Calculated properties

BeB11C3 (Cm) by r2SCAN meta-GGA → density ρ 2.56 g/cm³, decomposition energy (negative if stable) 61 meV atom⁻¹, crystal binding energy relative to isolated atoms 6.41 eV atom⁻¹
Ga16Ni7Sc6 (Fm-3m) by r2SCAN meta-GGA → density ρ 6.87 g/cm³, decomposition energy (negative if stable) 76 meV atom⁻¹, crystal binding energy relative to isolated atoms 4.07 eV atom⁻¹, Fermi-level density of states 0.54 per eV per atom
V2Hg3O6 (P-1) by r2SCAN meta-GGA → theoretical minimum direct energy gap 1.91 eV
(103)-oriented MoYN2 surface (Pnma) by r2SCAN meta-GGA → vacuum work function 3.8 eV
calcium titanium trioxide (CaTiO3) (R-3) by r2SCAN meta-GGA → heat of formation -3.4 eV atom⁻¹ [lab value: CaTiO3 (Pnma): formation enthalpy = -1660.6 kJ/mol (298 K)]
platinous sulfide (PtS) (P6_222) by r2SCAN meta-GGA → magnetic moment 0.0 μB/atom
β-chromium(III) oxyhydroxide (Pmn2_1) by HSE06, on the structure from r²SCAN+U, of the electrons alone, at long wavelengths → birefringence δ 0.013, index of refraction 2.118 [lab value: CrO(OH) (phase not stated): refractive index = 1.975 (at 589 nm, along c)]
Ti3O3N2 (Cmcm) by r²SCAN, Reuss's bound at 300 K → r2SCAN-calculated K_Reuss at 300 K 187.1 GPa